Simulation summary

r2SCAN gives potarite (PdHg) a lattice parameter a of 3.056 angstrom and a c of 3.781 angstrom. In the lab, it shows a = 3.02, c = 3.706 Å (potarite, tetragonal).

r2SCAN predicts that Cd3SnSe4 (I-42m) has a lattice parameter a of 6.300 angstrom and a c of 12.51 angstrom.